DFT results

transition-state theory on HSE06-D3(BJ)//r2SCAN+rVV10 run on amorphous Si3N4 with surface densities of 4.3 NH2 and 4.3 NH per nm², reaction MoOF4 → MoOF3* + F* at a full inhibitor layer of acetic acid (bound by AcOH + NH2* → C2H3O2* + NH3; 4.3 per nm²), less one molecule per cell,, 1.16 nm² supercell, gas pressure 10 Pa (remark: not checked against measurements; from a constrained structure, not a true saddle; its edge-sharing tetrahedra may be unusually reactive; one patch of a glass that a learned potential made; the slab has a lower form; the true top may be higher; with estimated vibrations) finished: log10 of the rate constant of the reaction from the adsorbed state in s⁻¹ (400 °C) = 4.7
transition-state theory on rev-vdW-DF2//r2SCAN+rVV10 run on amorphous SiO2 with a methylated surface, used as a model of SiOCH, having 2.8 Si-CH3 and 1.4 OH per square nanometer, reaction O-H* + Ru(EtCp)(NC4H4) → O-Ru(NC4H4)* + EtCpH (Ru(EtCp)(NC4H4) = (ethylcyclopentadienyl)(pyrrolyl)ruthenium), 1.45 nm² supercell, gas pressure 10 Pa (remark: this method missed its lab check on sticking probabilities; a lower path may exist; one patch of a glass that a learned potential made; the slab may have a lower form; with estimated vibrations) finished: log10 of the rate constant of the reaction from the adsorbed state in s⁻¹ (250 °C) = -10.1
transition-state theory on HSE06-D3(BJ)//r2SCAN+rVV10 run on amorphous Al2O3 surface bearing 7.2 OH groups per nm², reaction [C4H12NSi]* + Mo(C6H6)2 → [C4H12NSi]Mo(C6H6)* + C6H6 at a full inhibitor layer of bis(dimethylamino)dimethylsilane (bound by SiMe2(NMe2)2 + H* → SiC4H12N* + C2H7N; 1.8 per nm²), less one molecule per cell,, 1.11 nm² supercell, gas pressure 10 Pa (remark: not checked against measurements; an unconfirmed saddle; one patch of a glass that a learned potential made; the slab has a lower form; with estimated vibrations) finished: log10 of the rate constant of the reaction from the adsorbed state in s⁻¹ (250 °C) = -17.6